compound  system  functional  remark  result
clean Si(111)-2×2 adatom surface  reaction SiH2Cl2(g) → SiHCl2* + H* (dissociative adsorption; SiHCl2 goes to the Si adatom and H to the Si rest atom) at an adatom and the nearest rest atom (bare Si and bare Si), 1.54 nm² cell  r2SCAN+rVV10  -  zero-point correction to Ea from the adsorbed state -0.10 eV; zero-point energy correction to the transition-state energy relative to the separated reactants -0.09 eV; ZPE shift of the initial-state adsorption energy (before reaction) 0.01 eV; zero-point vibrational energy (ZPVE) correction to the reaction energy of the product relative to the separated reactants 0.03 eV
α-quartz SiO2(0001) with 9.7 geminal silanols per nm²  etch step (*O)2Si(OH)2 + HCl(g) → (*O)SiCl(OH)2 + *OH (HCl breaking the Si-O back bond), 1.44 nm² cell  r2SCAN+rVV10  -  zero-point vibrational energy correction to the barrier from the adsorbed state 0.08 eV; zero-point energy correction to the transition-state energy, relative to the separated reactants 0.13 eV; zero-point energy change upon adsorption prior to reaction 0.05 eV; zero-point vibrational energy correction to the reaction energy, separated reactants to product 0.12 eV
clean Si(001)-2×1, with one Ga atom in the nearest like top site that isn't bonded to the site  reaction SiH4(g) → SiH3* + H* (dissociative adsorption) at the two atoms of one dimer (bare Si and bare Si), 2.36 nm² cell  r2SCAN+rVV10  -  zero-point correction to Ea from the adsorbed state -0.02 eV; zero-point energy correction to the transition-state energy relative to the separated reactants 0.02 eV; ZPE shift of the initial-state adsorption energy (before reaction) 0.04 eV; zero-point vibrational energy (ZPVE) correction to the reaction energy of the product relative to the separated reactants 0.06 eV
Si(001)-(2×1)-Cl surface  reaction GeH4(g) + Cl* → GeH3* + HCl(g) (exchange with a surface group; the two bonds swap partners) at a surface Ge atom next to Si, 2.36 nm² cell  r2SCAN+rVV10  -  zero-point correction to Ea from the adsorbed state -0.06 eV; zero-point energy correction to the transition-state energy relative to the separated reactants -0.03 eV; ZPE shift of the initial-state adsorption energy (before reaction) 0.03 eV; zero-point vibrational energy (ZPVE) correction to the reaction energy between separated reactants and separated products -0.01 eV
hydroxylated alpha-Al2O3 (0001) surface with 15.3 bridging OH groups per square nanometre  reaction O-H* + B2H6 → O-B2H5* + H2 (first ligand exchange), 1.37 nm² cell  r2SCAN+rVV10  other bonds change too  zero-point correction to the activation barrier (from an intermediate) -0.16 eV; zero-point energy correction to the transition-state energy relative to the separated reactants -0.12 eV; zero-point vibrational energy (ZPVE) correction to the reaction energy between separated reactants and separated products -0.22 eV
Ge(100)-(2×1), with one Cl on each dimer atom  etch step (*Ge)2(*GeCl)GeCl + Br2(g) → (*Ge)2GeBrCl + *GeBrCl (Br2 breaking the Ge-Ge dimer bond), 1.28 nm² cell  r2SCAN+rVV10  -  ZPE(TS) − ZPE(adsorbed reactant) 0.00 eV; ZPE correction to the transition-state energy relative to the separated reactants 0.01 eV; zero-point energy term in the adsorption energy of the pre-reaction complex 0.01 eV; change in zero-point energy from the separated reactants to the product 0.02 eV
sixfold-coordinated site on the α-AlF3 (01-12) surface  ligand transfer F* + TiCl4 → Cl* + TiFCl3, which hands Cl to a top Al atom (originally bonded to 6 F), 1.92 nm² cell  r2SCAN+rVV10  -  zero-point vibrational energy correction to the barrier from the adsorbed state -0.03 eV; zero-point energy correction to the transition-state energy, relative to the separated reactants 0.02 eV; zero-point energy change upon adsorption prior to reaction 0.05 eV; zero-point vibrational energy correction to the overall reaction energy, separated reactants to separated products -0.01 eV
otherwise clean (2×1)-Si(001) with a lone P atom right below the active site  reaction SiH3* → SiH2* + H* (decomposition of an adsorbed fragment; the group's H moves to a surface Si atom that is three or more bonds from its site, and its Si atom bonds to a surface Si atom that is two bonds from its site) at the two atoms of one dimer (Si-SiH3 and Si-H), 2.36 nm² cell  r2SCAN+rVV10  a bare dimer is flat rather than buckled in some state; its electronic state is in doubt  zero-point energy correction to the activation energy -0.10 eV
hydroxylated bixbyite Y2O3(111) with 3.1 bridging OH/nm²  reaction O-H* + SiMe3(NMe2) → O-SiMe3* + HNMe2 (first ligand exchange), 1.94 nm² cell  r2SCAN+rVV10  -  zero-point correction to Ea from the adsorbed state -0.02 eV; zero-point energy correction to the transition-state energy relative to the separated reactants 0.00 eV; ZPE shift of the initial-state adsorption energy (before reaction) 0.02 eV; zero-point vibrational energy (ZPVE) correction to the reaction energy between separated reactants and separated products 0.06 eV
NH2/NH-terminated β-Si3N4(0001) (6.0 NH2 nm⁻², 6.0 NH nm⁻²)  reaction N-BCl2* + N2H4 → N-BCl(NHNH2)* + HCl (co-reactant's ligand exchange; following N-H* + BCl3 → N-BCl2* + HCl; the grafted B is bonded to one NH of the surface), 1.50 nm² cell  r2SCAN+rVV10  -  zero-point correction to Ea from the adsorbed state -0.04 eV; zero-point energy correction to the transition-state energy relative to the separated reactants 0.09 eV; ZPE shift of the initial-state adsorption energy (before reaction) 0.13 eV; zero-point vibrational energy (ZPVE) correction to the reaction energy between separated reactants and separated products -0.06 eV
bare Mo(110)  reaction F* + H* → HF (ligand's removal by adsorbed hydrogen; following HF → F* + H*), 1.12 nm² cell  r2SCAN+rVV10  -  zero-point energy correction to the activation energy -0.08 eV; zero-point energy correction to the reaction energy to the separated products 0.03 eV
otherwise hydrogen-terminated 4H-SiC(000-1) surface with steps one bilayer high  reaction C3H8(g) → CH(CH3)2* + H* (dissociative adsorption; CH(CH3)2 goes to the Si atom and H to the C atom) at an atom of a step's edge and the lower terrace's nearest (bare Si and bare C), 2.62 nm² cell  r2SCAN+rVV10  -  zero-point correction to Ea from the adsorbed state -0.15 eV; zero-point energy correction to the transition-state energy relative to the separated reactants -0.16 eV; ZPE shift of the initial-state adsorption energy (before reaction) 0.00 eV; zero-point vibrational energy (ZPVE) correction to the reaction energy of the product relative to the separated reactants 0.00 eV